DFT results

With DFT-r2SCAN, we obtain for tetragonal NbAu4Zn3 [P4/mmm, no. 123] an imaginary dielectric function ε_2 (interband only) at 0.5 eV of 102, an imaginary dielectric function ε_2 (interband only) at 0.75 eV of 57, an imaginary dielectric function ε_2 (interband only) at 1 eV of 39, an imaginary dielectric function ε_2 (interband only) at 1.25 eV of 20, an imaginary dielectric function ε_2 (interband only) at 1.5 eV of 13 and an imaginary dielectric function ε_2 (interband only) at 2 eV of 13.
With DFT-r2SCAN, we obtain for orthorhombic W2Mo3Si3 [Ibam, no. 72] an imaginary dielectric function ε_2 (interband only) at 3 eV of 20 and an imaginary dielectric function ε_2 (interband only) at 5 eV of 12.
With DFT-r2SCAN, we obtain for Ca3RhIn [Fmmm] an imaginary dielectric function ε_2 (interband only) at 3 eV of 5.8 and an imaginary dielectric function ε_2 (interband only) at 5 eV of 5.2.
With DFT-r2SCAN, we obtain for Er2Ru3Si5 [Ibam] an imaginary dielectric function ε_2 (interband only) at 3 eV of 13 and an imaginary dielectric function ε_2 (interband only) at 5 eV of 13.
Calculations on WMo4Si3 [I4/mcm] with DFT-r2SCAN yield an imaginary dielectric function ε_2 (interband only) at 0.5 eV of 96, an imaginary dielectric function ε_2 (interband only) at 0.75 eV of 69, an imaginary dielectric function ε_2 (interband only) at 1 eV of 64, an imaginary dielectric function ε_2 (interband only) at 1.25 eV of 42, an imaginary dielectric function ε_2 (interband only) at 1.5 eV of 31 and an imaginary dielectric function ε_2 (interband only) at 2 eV of 20.
With DFT-r2SCAN, we obtain for orthorhombic TmNiB4 [Pbam, no. 55] an imaginary dielectric function ε_2 (interband only) at 3 eV of 10 and an imaginary dielectric function ε_2 (interband only) at 5 eV of 8.8.
Calculations on tetragonal YSc2Ru2 [P4/mbm, no. 127] with DFT-r2SCAN yield an imaginary dielectric function ε_2 (interband only) at 3 eV of 20 and an imaginary dielectric function ε_2 (interband only) at 5 eV of 8.1.
Calculations on MoGaGe [P3212] with DFT-r2SCAN yield an imaginary dielectric function ε_2 (interband only) at 3 eV of 20 and an imaginary dielectric function ε_2 (interband only) at 5 eV of 19.
Calculations on orthorhombic LaSc3Au2 [Pmc2_1, no. 26] with DFT-r2SCAN yield an imaginary dielectric function ε_2 (interband only) at 3 eV of 10 and an imaginary dielectric function ε_2 (interband only) at 5 eV of 4.9.
Calculations on trigonal ordered Hf1.5Zr0.5SnC [P3m1, no. 156] with DFT-r2SCAN yield an imaginary dielectric function ε_2 (interband only) at 0.5 eV of 21, an imaginary dielectric function ε_2 (interband only) at 0.75 eV of 25, an imaginary dielectric function ε_2 (interband only) at 1 eV of 22, an imaginary dielectric function ε_2 (interband only) at 1.25 eV of 19, an imaginary dielectric function ε_2 (interband only) at 1.5 eV of 17 and an imaginary dielectric function ε_2 (interband only) at 2 eV of 16.
Calculations on hexagonal BaSr2Au6 [P6/mmm, no. 191] with DFT-r2SCAN yield an imaginary dielectric function ε_2 (interband only) at 0.5 eV of 36, an imaginary dielectric function ε_2 (interband only) at 0.75 eV of 14, an imaginary dielectric function ε_2 (interband only) at 1 eV of 5.6, an imaginary dielectric function ε_2 (interband only) at 1.25 eV of 4.6, an imaginary dielectric function ε_2 (interband only) at 1.5 eV of 8.6 and an imaginary dielectric function ε_2 (interband only) at 2 eV of 12.
With DFT-r2SCAN, we obtain for tetragonal NbV2Ir3 [P4/mmm, no. 123] an imaginary dielectric function ε_2 (interband only) at 0.5 eV of 47, an imaginary dielectric function ε_2 (interband only) at 0.75 eV of 36, an imaginary dielectric function ε_2 (interband only) at 1 eV of 27, an imaginary dielectric function ε_2 (interband only) at 1.25 eV of 26, an imaginary dielectric function ε_2 (interband only) at 1.5 eV of 26 and an imaginary dielectric function ε_2 (interband only) at 2 eV of 35.
With DFT-r2SCAN, we obtain for FeCoGa2 [I4/mmm] an imaginary dielectric function ε_2 (interband only) at 0.5 eV of 18, an imaginary dielectric function ε_2 (interband only) at 0.75 eV of 30, an imaginary dielectric function ε_2 (interband only) at 1 eV of 26, an imaginary dielectric function ε_2 (interband only) at 1.25 eV of 32, an imaginary dielectric function ε_2 (interband only) at 1.5 eV of 31 and an imaginary dielectric function ε_2 (interband only) at 2 eV of 21.
With DFT-r2SCAN, we obtain for ScMgAu2Ga2 [P-3m1] an imaginary dielectric function ε_2 (interband only) at 0.5 eV of 27, an imaginary dielectric function ε_2 (interband only) at 0.75 eV of 33, an imaginary dielectric function ε_2 (interband only) at 1 eV of 24, an imaginary dielectric function ε_2 (interband only) at 1.25 eV of 17, an imaginary dielectric function ε_2 (interband only) at 1.5 eV of 11 and an imaginary dielectric function ε_2 (interband only) at 2 eV of 14.
With DFT-r2SCAN, we obtain for monoclinic Ca2MgRh2Sn3 [Cm, no. 8] an imaginary dielectric function ε_2 (interband only) at 3 eV of 11 and an imaginary dielectric function ε_2 (interband only) at 5 eV of 7.1.
Calculations on tetragonal Nb5Pt4Cu [P4/mmm, no. 123] with DFT-r2SCAN yield an imaginary dielectric function ε_2 (interband only) at 0.5 eV of 60, an imaginary dielectric function ε_2 (interband only) at 0.75 eV of 42, an imaginary dielectric function ε_2 (interband only) at 1 eV of 35, an imaginary dielectric function ε_2 (interband only) at 1.25 eV of 37, an imaginary dielectric function ε_2 (interband only) at 1.5 eV of 36 and an imaginary dielectric function ε_2 (interband only) at 2 eV of 29.
With DFT-r2SCAN, we obtain for tetragonal Ba2PdZn4Ge3 [P-4m2, no. 115] an imaginary dielectric function ε_2 (interband only) at 0.5 eV of 35, an imaginary dielectric function ε_2 (interband only) at 0.75 eV of 20, an imaginary dielectric function ε_2 (interband only) at 1 eV of 20, an imaginary dielectric function ε_2 (interband only) at 1.25 eV of 23, an imaginary dielectric function ε_2 (interband only) at 1.5 eV of 16 and an imaginary dielectric function ε_2 (interband only) at 2 eV of 21.
Calculations on hexagonal HfZrGe [P-62m, no. 189] with DFT-r2SCAN yield an imaginary dielectric function ε_2 (interband only) at 3 eV of 9.5 and an imaginary dielectric function ε_2 (interband only) at 5 eV of 8.1.
With DFT-r2SCAN, we obtain for tetragonal Ba2Mg4InGe3 [P-4m2, no. 115] an imaginary dielectric function ε_2 (interband only) at 0.5 eV of 13, an imaginary dielectric function ε_2 (interband only) at 0.75 eV of 12, an imaginary dielectric function ε_2 (interband only) at 1 eV of 13, an imaginary dielectric function ε_2 (interband only) at 1.25 eV of 11, an imaginary dielectric function ε_2 (interband only) at 1.5 eV of 9.7 and an imaginary dielectric function ε_2 (interband only) at 2 eV of 12.
Calculations on monoclinic IrZn8Ga2 [C2/m, no. 12] with DFT-r2SCAN yield an imaginary dielectric function ε_2 (interband only) at 0.5 eV of 62, an imaginary dielectric function ε_2 (interband only) at 0.75 eV of 54, an imaginary dielectric function ε_2 (interband only) at 1 eV of 43, an imaginary dielectric function ε_2 (interband only) at 1.25 eV of 36, an imaginary dielectric function ε_2 (interband only) at 1.5 eV of 31 and an imaginary dielectric function ε_2 (interband only) at 2 eV of 29.
With DFT-r2SCAN, we obtain for NbNi4Ag [F-43m] an imaginary dielectric function ε_2 (interband only) at 0.5 eV of 106, an imaginary dielectric function ε_2 (interband only) at 0.75 eV of 95, an imaginary dielectric function ε_2 (interband only) at 1 eV of 50, an imaginary dielectric function ε_2 (interband only) at 1.25 eV of 53, an imaginary dielectric function ε_2 (interband only) at 1.5 eV of 41 and an imaginary dielectric function ε_2 (interband only) at 2 eV of 22.
Calculations on tetragonal Ba4HgIn [P4/mmm, no. 123] with DFT-r2SCAN yield an imaginary dielectric function ε_2 (interband only) at 0.5 eV of 51, an imaginary dielectric function ε_2 (interband only) at 0.75 eV of 32, an imaginary dielectric function ε_2 (interband only) at 1 eV of 24, an imaginary dielectric function ε_2 (interband only) at 1.25 eV of 19, an imaginary dielectric function ε_2 (interband only) at 1.5 eV of 15 and an imaginary dielectric function ε_2 (interband only) at 2 eV of 9.3.
Calculations on CuPdSe [C2/m] with DFT-r2SCAN yield an imaginary dielectric function ε_2 (interband only) at 3 eV of 9.0 and an imaginary dielectric function ε_2 (interband only) at 5 eV of 5.9.
With DFT-r2SCAN, we obtain for orthorhombic Y6GaAl2 [Immm, no. 71] an imaginary dielectric function ε_2 (interband only) at 0.5 eV of 65, an imaginary dielectric function ε_2 (interband only) at 0.75 eV of 43, an imaginary dielectric function ε_2 (interband only) at 1 eV of 38, an imaginary dielectric function ε_2 (interband only) at 1.25 eV of 30, an imaginary dielectric function ε_2 (interband only) at 1.5 eV of 23 and an imaginary dielectric function ε_2 (interband only) at 2 eV of 17.
With DFT-r2SCAN, we obtain for Ba2Ni2Ga3 [C2/m] an imaginary dielectric function ε_2 (interband only) at 0.5 eV of 61, an imaginary dielectric function ε_2 (interband only) at 0.75 eV of 37, an imaginary dielectric function ε_2 (interband only) at 1 eV of 24, an imaginary dielectric function ε_2 (interband only) at 1.25 eV of 19, an imaginary dielectric function ε_2 (interband only) at 1.5 eV of 20 and an imaginary dielectric function ε_2 (interband only) at 2 eV of 16.
With DFT-r2SCAN, we obtain for Sc3PtGaAl2Ge2 [Amm2] an imaginary dielectric function ε_2 (interband only) at 0.5 eV of 25, an imaginary dielectric function ε_2 (interband only) at 0.75 eV of 16, an imaginary dielectric function ε_2 (interband only) at 1 eV of 17, an imaginary dielectric function ε_2 (interband only) at 1.25 eV of 22, an imaginary dielectric function ε_2 (interband only) at 1.5 eV of 20 and an imaginary dielectric function ε_2 (interband only) at 2 eV of 21.
With DFT-r2SCAN, we obtain for tetragonal Nb2RhPt [P4/mmm, no. 123] an imaginary dielectric function ε_2 (interband only) at 3 eV of 18 and an imaginary dielectric function ε_2 (interband only) at 5 eV of 13.
With DFT-r2SCAN, we obtain for monoclinic Sr2UNpN6 [C2/m, no. 12] an imaginary dielectric function ε_2 (interband only) at 0.5 eV of 8.8, an imaginary dielectric function ε_2 (interband only) at 0.75 eV of 2.8, an imaginary dielectric function ε_2 (interband only) at 1 eV of 0.65, an imaginary dielectric function ε_2 (interband only) at 1.25 eV of 0.27, an imaginary dielectric function ε_2 (interband only) at 1.5 eV of 1.9 and an imaginary dielectric function ε_2 (interband only) at 2 eV of 8.1.
With DFT-r2SCAN, we obtain for MoFe2Pt [I-4m2] an imaginary dielectric function ε_2 (interband only) at 3 eV of 31 and an imaginary dielectric function ε_2 (interband only) at 5 eV of 7.3.
With DFT-r2SCAN, we obtain for orthorhombic V2CoRh3 [Cmmm, no. 65] an imaginary dielectric function ε_2 (interband only) at 0.5 eV of 76, an imaginary dielectric function ε_2 (interband only) at 0.75 eV of 50, an imaginary dielectric function ε_2 (interband only) at 1 eV of 53, an imaginary dielectric function ε_2 (interband only) at 1.25 eV of 58, an imaginary dielectric function ε_2 (interband only) at 1.5 eV of 54 and an imaginary dielectric function ε_2 (interband only) at 2 eV of 44.
Calculations on tetragonal TiV5Ga2 [P-4m2, no. 115] with DFT-r2SCAN yield an imaginary dielectric function ε_2 (interband only) at 0.5 eV of 74, an imaginary dielectric function ε_2 (interband only) at 0.75 eV of 57, an imaginary dielectric function ε_2 (interband only) at 1 eV of 43, an imaginary dielectric function ε_2 (interband only) at 1.25 eV of 33, an imaginary dielectric function ε_2 (interband only) at 1.5 eV of 28 and an imaginary dielectric function ε_2 (interband only) at 2 eV of 26.
With DFT-r2SCAN, we obtain for PrPd2Si2 [I4/mmm] an imaginary dielectric function ε_2 (interband only) at 0.5 eV of 38, an imaginary dielectric function ε_2 (interband only) at 0.75 eV of 39, an imaginary dielectric function ε_2 (interband only) at 1 eV of 26, an imaginary dielectric function ε_2 (interband only) at 1.25 eV of 18, an imaginary dielectric function ε_2 (interband only) at 1.5 eV of 13 and an imaginary dielectric function ε_2 (interband only) at 2 eV of 8.5.